First-principles data

## gaseous As(OMe)3, name: trimethoxyarsine
binary-encounter-Bethe (BEB) theory on G0W0 levels//ωB97X-D3(BJ) results
remark: this method missed its lab check
peak total electron-impact ionisation cross-section: 17.9 Å²

## gaseous BMeCl2, name: dichloro(methyl)borane
binary-encounter-Bethe (BEB) theory on Hartree-Fock orbitals with an ωB97M-V threshold results
remark: this method missed its lab check
peak total electron-impact ionisation cross-section: 10.5 Å²

## gaseous InMeF2, name: difluoro(methyl)indium
binary-encounter-Bethe (BEB) theory on G0W0 levels//ωB97X-D3(BJ) results
remark: this method missed its lab check
peak total electron-impact ionisation cross-section: 9.43 Å²

## gaseous Co(SiCl3), name: (trichlorosilyl)cobalt
binary-encounter-Bethe (BEB) theory on G0W0 levels//ωB97X-D3(BJ) results
remark: not checked against measurements
peak total electron-impact ionisation cross-section: 18.3 Å²
electron energy at which the ionization cross section peaks: 70 eV

## gaseous SbO2Cl, name: chlorodioxoantimony
binary-encounter-Bethe (BEB) theory on G0W0 levels//ωB97X-D3(BJ) results
remark: this method missed its lab check
peak total electron-impact ionisation cross-section: 10.1 Å²

## gaseous Sc(SiH3)Cl2, name: dichloro(silyl)scandium
binary-encounter-Bethe (BEB) theory on G0W0 levels//ωB97X-D3(BJ) results
remark: not checked against measurements
peak total electron-impact ionisation cross-section: 15.4 Å²
electron energy at which the ionization cross section peaks: 64 eV

## gaseous SiMeCl3, name: trichloro(methyl)silane
binary-encounter-Bethe (BEB) theory on G0W0 levels//ωB97X-D3(BJ) results
remark: this method missed its lab check
peak total electron-impact ionisation cross-section: 15.8 Å²

## gaseous BH2(AsH3), name: (arsine)dihydridoboron
binary-encounter-Bethe (BEB) theory on Hartree-Fock orbitals with an ωB97M-V threshold results
remark: this method missed its lab check
peak total electron-impact ionisation cross-section: 8.27 Å²